Simulation summary

zinc-blende SiC (3C, F-43m) with 3.7% B substitution on the C sublattice (1.8×10²¹ dopants/cm³), periodic neutral impurities, r2SCAN lattice of the undoped host, spin-orbit coupling neglected
functional: HSE06 on r²SCAN geometries
remark: not checked against measurements; unreliable, as the coarse k-mesh may polarize the carriers falsely; its carriers are neither clearly free nor bound
conduction band edge spin splitting (minority minus majority): 0.008 eV